Computed values

ScPt$_{5}$As (scandium platinum arsenide) (P4/mmm) by r²SCAN -> density 16.03 g/cm³, mean distance to the nearest neighbour 2.615 Å, lattice constant a 4.010 Å, lattice constant c 7.057 Å, mean distance from the As site to its 8 nearest neighbours 2.534 Å
intermetallic Pd$_{2}$PtFe$_{5}$ (Cmmm) by r²SCAN -> density 10.60 g/cm³, mean distance to the nearest neighbour 2.622 Å, lattice constant a 7.372 Å, lattice constant b 7.610 Å, lattice constant c 3.837 Å, mean distance from the Fe site to its 12 nearest neighbours 2.670 Å
S$_{5}$Te$_{3}$Ti$_{4}$ (Pm) by r²SCAN+D3(BJ) -> density 4.561 g/cm³, mean distance to the nearest neighbour 2.494 Å, lattice constant a 6.133 Å, lattice constant b 3.503 Å, lattice constant c 12.46 Å, β of the conventional cell 91.97 °
Li$_{2}$CaAg$_{2}$Sb$_{2}$ (lithium calcium silver antimonide) (R-3m) by r²SCAN -> density 5.548 g/cm³, mean distance to the nearest neighbour 2.851 Å, lattice constant a 4.674 Å, lattice constant c 24.36 Å, mean distance from the Sb site to its 10 nearest neighbours 3.019 Å
HgMg$_{3}$S$_{3}$Se (Amm2) by GGA-PBEsol -> density 3.863 g/cm³, mean distance to the nearest neighbour 2.473 Å, lattice constant a 4.105 Å, lattice constant b 8.171 Å, lattice constant c 11.50 Å, mean distance from the Mg site to its 4 nearest neighbours 2.483 Å
Pt5FeZn4 (P4/mmm) by r²SCAN -> density 15.15 g/cm³, mean distance to the nearest neighbour 2.666 Å, lattice constant a 2.834 Å, lattice constant c 17.64 Å, mean distance from the Fe site to its 12 nearest neighbours 2.723 Å
Ba$_{4}$Br$_{2}$ClGe$_{2}$IN$_{4}$ (P1) by HSE06 -> density 4.372 g/cm³, mean distance to the nearest neighbour 2.468 Å, lattice constant a 6.202 Å, lattice constant b 8.949 Å, lattice constant c 9.095 Å, mean distance from the Ge site to its 2 nearest neighbours 1.682 Å
intermetallic Ca$_{2}$MgPd$_{4}$Ga$_{3}$ (P-4m2) by r²SCAN -> density 6.473 g/cm³, mean distance to the nearest neighbour 2.666 Å, lattice constant a 4.102 Å, lattice constant c 11.27 Å, mean distance from the Pd site to its first shell of neighbours 2.571 Å